Computed values

At the rev-vdW-DF2 level, the BOH/W(110) adsorption system shows a minimum adsorbate–surface B–W distance of 2.24 Å, a d_B–O of the adsorbed species of 1.37 Å and a d_O–H of the adsorbed species of 0.97 Å.